Q: What does DFT (r2SCAN) give for a film, in (001) orientation, of SbZr (about 8 Å thick, with Pb for the outermost Sb)?
A: The density of states within about 0.2 eV of the Fermi level is 0.761 states/eV per atom.

Q: What does rev-vdW-DF2 give for Ge7Se5SnTe3 (Pm)?
A: The mean distance from Te to its 3 nearest neighbours is 2.827 Å.

Task: estimate the DFT (PBE) result for Ge2HfSiN4O2 (P1).
Answer: mean electron effective mass 0.44 m_e

Q: What does rev-vdW-DF2 give for a neutral carbon-on-germanium antisite defect (site 3 of 7) in CGe7 (P3m1) (32-atom cell, C-rich) (remark: doubtful: it includes the strain energy of another functional's geometry)?
A: The formation energy is 1.90 eV.

Task: estimate the r2SCAN+D3(BJ) result for an oxygen dopant on a nitrogen site in a sheet of boron nitride (BN) (1 in 16).
Answer: net spin moment of the cell 1 μB and largest spin moment on one atom 0.040 μB

Task: estimate the DFT (r2SCAN) result for Na4SiGeS4O2 (Cm).
Answer: mean electron effective mass 0.46 m_e

Task: estimate the PBE+D3(BJ) result for a neutral Mo vacancy in 2H-MoS2 (P63/mmc) (under +2% of biaxial strain in the (0001) plane, 24-atom cell) (remark: doubtful: the moment doesn't fit the electron count, so bands are partly filled on this k-mesh).
Answer: net spin moment of the cell 1.81 μB and largest spin moment on one atom 0.258 μB

Task: estimate the TPSS result for a film, in (11-20) orientation, of AlGa2P2Sb (about 8 Å thick (on the ordered crystal's own axes)).
Answer: electron affinity 4.09 eV